Computed values

Task: estimate the DFT-PBEsol result for BaEuCu2Se2F2 (space group P4mm) (1 + 1 superlattice).
Answer: density of states within about 0.4 eV of the Fermi level 0.970 states/eV per atom, spin polarisation near the Fermi level 98.13 % and largest spin moment on one atom 6.624 μB

Task: estimate the DFT-PBEsol result for monoclinic TaMoIr₄Co₂ (space group C2) (superlattice, 2/2 stacking).
Answer: density of states within about 0.4 eV of the Fermi level 0.674 states/eV per atom